Within r2SCAN+U, KZnPuBr6 (space group P-31c) is found to have an E_form of -1.6 eV per atom.
Within DFT-r2SCAN, TiTa3Mn4 (space group #123) is found to have an E_form of -0.1 eV per atom.